DFT results

According to DFT-PBEsol, InGaAl2Sb4 (space group Cm) has a minimum distance from In to its nearest neighbors of 2.780 Å and a longest In bond length in the first coordination shell of 2.811 Å. According to DFT-PBE, InGa2AlO6 (space group Cm) has a minimum distance from In to its nearest neighbors of 2.128 Å and a longest In bond length in the first coordination shell of 2.222 Å.